{"formula": "gaseous CF2BrCF2Br", "case": "name: 1,2-dibromotetrafluoroethane", "xc": "r2SCAN-D4//ωB97X-D3(BJ)", "IP_ad [eV]": 10.21}
{"formula": "V_O at a (11-20) 180° domain wall in wurtzite ZnO", "case": "armchair inversion domain wall, charge state q = +2, areal defect density 1/(116 Å²), flat-wall motion", "xc": "r2SCAN+rVV10", "remark": "not checked against measurements; uncorrected for its images' field, which can attract the wall", "activation energy of the single wall step that crosses the defect, taken in the easier direction [eV]": 0.687, "energy barrier for the domain wall to step through the defect in the harder direction [eV]": 0.687, "Ea for domain-wall motion past the defect (overall, easy direction) [eV]": 1.174, "largest overall uphill energy for the domain wall to get past the defect, harder of the two directions [eV]": 1.175}